Simulation summary

[r²SCAN+U] monoclinic BaAgCuF6 (C2): energy above hull = 76 meV/atom, density = 4.82 g/cm³
[DFT (r2SCAN)] Ta2O5 (Cmcm): elastic constant (C11) = 358 GPa, elastic constant (C12) = 111 GPa, elastic constant (C13) = 88.5 GPa, elastic constant (C22) = 143 GPa, elastic constant (C23) = 77.2 GPa, elastic constant (C33) = 153 GPa